- Sc2Ti2O7 (C2/m): r2SCAN meta-GGA G 52 GPa, Young's modulus E 139 GPa
- V2SnO6 (C2/m): HSE06 hybrid DFT (remark: without scattering by spins, k-mesh untested) aa component of the lattice thermal conductivity tensor at 300 K (phonon Boltzmann equation, DFT-HSE06) 16.82 W m⁻¹ K⁻¹, b-axis lattice thermal conductivity at 300 K (HSE06, phonon BTE) 11.88 W m⁻¹ K⁻¹, κL,c (300 K, BTE, HSE06) 12.01 W m⁻¹ K⁻¹, Tr(κL)/3 of the isotope-pure crystal at 300 K from the phonon Boltzmann equation with HSE06 13.70 W m⁻¹ K⁻¹, κL along the highest-κL direction (BTE, HSE06, 300 K) 16.82 W m⁻¹ K⁻¹
- InAgTi4 (Cmmm): r2SCAN meta-GGA ρ_calc 6.45 g/cc, signed distance to the hull of all other phases (positive above) 8 meV atom⁻¹, crystal binding energy relative to isolated atoms 4.14 eV/atom, electronic density of states at the Fermi level N(EF) 0.58 per eV per atom
- In5AgLa (P4/mmm): linear response in r2SCAN r2SCAN e-ph coupling parameter λ (incl. SOC correction, if any) 0.58